DFT results

r²SCAN+rVV10 predicts that AlSiTe (R-3m) has a magnetic moment per atom of 0.00 μB/atom.